Computed values

When the N-S pair (interstitial N and S on Mo's site) in Mo [Im-3m] (108-site supercell, 2.40 Å apart, sharing no host neighbours, N beside 5 Mo) is calculated with r²SCAN, the change in total relaxation volume on association of the two defects is 0.3 Å³, the greatest distance moved by a host atom is 0.26 Å, the QTAIM atomic charge q(N) is -1.38 e, the shortest nitrogen-molybdenum distance is 1.99 Å, the QTAIM atomic charge q(S) is -0.95 e and the shortest sulfur-molybdenum distance is 2.34 Å. When Al on Si's site next to Au on Si's site in diamond cubic Si [Fd-3m] (in its lowest form at each charge) is calculated with HSE, the Ω_rel for q = +1 with E_F at the valence-band maximum is 7.9 Å³, the relaxation volume ΔV_rel of the +1 charge state, Fermi energy at the conduction band edge is 5.0 Å³, the (dE_f/dε_∥)_min over orientations, (001) biaxial strain, tension positive, q = +1, E_F = E_VBM is -97 meV/%, the biaxial strain coefficient of the defect formation energy ((001) plane, tensile positive), highest value over all orientations, charge state +1, Fermi energy at the valence-band edge is -42 meV/%, the strain derivative of the defect formation energy for uniaxial stress along [110] (tensile strain positive), charge state +1, E_F at the VBM, minimum over defect orientations is -101 meV/% and the max ∂E_form/∂ε for [110] uniaxial stress, tension positive, maximum taken over orientations, charge state q = +1, ε_F = VBM is 10 meV/%. We ran r2SCAN on r2SCAN+rVV10 geometries on a Ta atom (bonded to 5 Cl, and to F of the surface) of intact adsorbed TaCl5 on a-HfO2 (6.7 F/nm²) (at a coverage of 0.84/nm²) (remark: one small patch, and a learned potential made the glass; the surface is metastable, as it has a lower form; less sure, as electrons probably drifted into a level that the hole pulls down) and found that its Q_Bader of Ta (final state, incl. core-hole charge) is 2.29 e and its Bader electrons gained by the adsorbate upon core-hole creation (overestimates the charge transfer) is 0.35. We ran PBEsol ΔSCF on r2SCAN+rVV10 geometries on an O atom (in CH3AlClO3; bonded to O and Al; accepting an H bond from O) of the adsorbed product of the step O-AlMeCl* + O3 → O-AlCl(OOOMe)* (earlier: AlMe2Cl monomer binds at O-H and loses Me as CH4) on surface-hydroxylated (0001) α-Al2O3 (areal density of bridging OH = 15.3 nm⁻²) (at a coverage of 0.73/nm²) (remark: its lab check passed, but had no case like this; the product may have lower forms; less sure, as electrons probably drifted into a level that the hole pulls down) and found that its O 1s core-level binding energy (CLBE, from the surface's pre-adsorption vacuum level, aligned to one measured peak) is 536.17 eV and its O 1s core-level shift with respect to the substrate line is 1.83 eV. We ran RPBE on C interface diffusion at the Cu(111) ∥ TaN(0001) CSL interface (WC-type TaN, Ta termination) (periodic interface cell with 4:3 surface cells, 30° between the lattices, TaN strain -0.6% × -0.6%) (remark: the same calculation in r2SCAN missed its lab check; an idealized interface) and found that its E(substitutional C) − E(most stable C state there) is 0.71 eV. When HfO2 + 6.25 at.% Sc (cation basis), orthorhombic Pbca, antipolar, with 1.56% of O sites empty to balance the dopant charge (polar-phase (111) in-plane lattice, ε_∥ = +3%, this phase in its lowest-energy epitaxial orientation, single quasirandom Hf30Sc2O63 supercell) is calculated with LDA (remark: not checked against measurements), the total energy relative to the ferroelectric orthorhombic (Pca2_1) film is 5.7 meV per formula unit. We ran RPBE ΔSCF on r2SCAN+rVV10 geometries on a C atom (bonded to N and 3 C) of intact adsorbed tBuNH2 on bare (111)-oriented copper surface (at a coverage of 1.14/nm²) (remark: not checked against measurements; the hole is probably overscreened in this small cell) and found that its core-level C 1s binding-energy shift (relative to C bonded to N and 3 C in gaseous tBuNH2, after adding the adsorbate-free surface's work function) is -0.27 eV. We ran HSE on Au at the Sb position (AuSb) in BiSbTe3 [#10] (chemically ordered alloy) (remark: this charge state isn't settled) and found that its nearest-neighbour Au–Te distance, charge state -2 is 2.68 Å and its Δr(Au) from the lattice site, q = -2 is 1.33 Å. We ran DD-RSH-CAM on K at the Mg position (KMg) in magnesium aluminate spinel (remark: the host's gap may be too wide; this method missed its lab check) and found that its trap level E_t − E_v (3+/2+) is 1.52 eV, its trap depth E_c − E_t (3+/2+) is 7.72 eV, its trap level E_t − E_v (0/−) is 2.94 eV and its trap depth E_c − E_t (0/−) is 6.29 eV. When a single Mo adatom on Ag(111) with both in-plane lattice constants reduced by 1.5% is calculated with transition-state theory on r2SCAN+rVV10 (remark: not checked against measurements; only a scale, as the barrier is under 3 kT), the single-path hopping rate in the most favorable direction at 25 °C is 3.5e+11 s⁻¹, the single-path hopping rate in the most favorable direction at 100 °C is 4.4e+11 s⁻¹, the single-path hopping rate in the most favorable direction at 250 °C is 5.8e+11 s⁻¹ and the single-path hopping rate in the most favorable direction at 400 °C is 6.7e+11 s⁻¹. When the gas-phase proton-transfer reaction MoI4 + CH3OH → Mo(CH3O)I3 + HI is calculated with transition-state theory with Eckart tunneling on ωB97M-V//ωB97X-D3(BJ) (remark: this method missed its lab check on rates), the common logarithm of the high-pressure limiting rate coefficient in cm³ molecule⁻¹ s⁻¹ at 100 °C is -17.3, the common logarithm of the high-pressure limiting rate coefficient in cm³ molecule⁻¹ s⁻¹ at 200 °C is -16.5, the common logarithm of the high-pressure limiting rate coefficient in cm³ molecule⁻¹ s⁻¹ at 300 °C is -16.0 and the common logarithm of the high-pressure limiting rate coefficient in cm³ molecule⁻¹ s⁻¹ at 400 °C is -15.6. When a shorted capacitor of polar (Pca21) ZrO2 (001) between Ti-ended TiN(111) electrodes (8 cation planes thick, rock-salt TiN strained to fit the film, abrupt single-domain model, polarization counted from cubic fluorite, with 1/2 H added for each outermost cation at its top interface, polarized toward the top interface, at the interface that the polarization points toward) is calculated with r2SCAN+rVV10 (remark: not checked against measurements; the film reconstructed here), the density of atomic contacts across the interface between film-side Zr and electrode-side Ti is 25.0 per nm², the minimum Zr(film)–Ti(electrode) interatomic distance d_min is 2.86 Å and the average Zr(film)–Ti(electrode) contact distance is 3.29 Å. We ran LAK on r2SCAN geometries on an In atom (bonded to 6 O; 3.97 Å from the defect) at an O vacancy with one H 4.2 Å away (charge -1; as H on metal; the missing O was bonded to 1 In and 2 Ga; the metals nearest to the vacant site are Zn at 1.7 Å, In at 1.8 Å, In at 2.3 Å, In at 2.4 Å and Ga at 3.5 Å) in amorphous mixed oxide of indium, gallium and zinc in the atomic proportions 4:1:1 (remark: such values missed their lab check, which had only other elements; a learned potential made the glass; metals trap two of the electrons, and in HSE06 such forms are almost never as stable as charge +1) and found that its quadrupole coupling constant C_Q of ¹¹⁵In is -177 MHz. When the reaction O-AlMeCl* + NH2 → O-AlCl(CH2)* + NH3 (hydrogen abstraction by a radical; following O-H* + AlMe2Cl → O-AlMeCl* + CH4; the grafted Al is bonded to one O and one OH of the surface) on α-cristobalite SiO2(101) with 4.9 single silanols per nm² (1.63 nm² cell) is calculated with RPBE//r2SCAN+rVV10 (remark: not checked against measurements), the net energy change from isolated reactants to isolated products is -0.35 eV, the relative energy of the adsorbed product state before desorption (separated reactants = 0) is -0.34 eV and the desorption energy of the gas-phase product is -0.01 eV. When O vacancy near the amorphous HfO2/amorphous SiO2 interface (5.6 Å into the amorphous HfO2 from interface 2, total charge +1, reaction: H in the O vacancy → the vacancy + H on a nearby anion) is calculated with r2SCAN + harmonic transition-state theory (remark: one path at one site in one model; only H's modes are counted; no tunnelling; not checked against measurements), the H/D KIE for the forward step at 125 °C is 1.3 and the H/D KIE for the forward step at 400 °C is 1.3. We ran PBEsol ΔSCF on r2SCAN+rVV10 geometries on an F atom (bonded to S; one of 2 alike) of intact adsorbed SF4 on bare (111)-oriented rhodium surface (at a coverage of 1.01/nm²) (remark: not checked against measurements) and found that its ΔE_B(F 1s) + Φ(adsorbate-free surface), relative to gaseous SF4 F bonded to S at 1.56 Å is -4.94 eV.